Simulation summary

| formula | space group | theory | remark | magnetic moment [μ_B/atom] |
|---|---|---|---|---|
| α-silver gallate | - | r2SCAN+rVV10 | - | 0.00 |
| PbRu2O6 | P-31m | r²SCAN | - | 0.00 |
| LiBaV2Si4O12 | P21/m | r2SCAN+U | - | 0.00 |
| ZnLaBa2Te2 | P-3m1 | r²SCAN | - | 0.00 |
| InMn2TlTe4 | Ima2 | r2SCAN+rVV10 | - | 0.00 |
| Ti2Sr2O5 | P4/mmm | r²SCAN | the magnetic order is undecided | 0.04 |
| Suzuki-type MgNa6Br8 | - | r²SCAN | - | 0.00 |
| SnTi2CaO6 | Pmc21 | r²SCAN | - | 0.00 |